HfO2: monoclinic HfO2 with 3 O added, in charge state −2, structure 6d228e
functional: PBEsol
energy from the start: -0.46 eV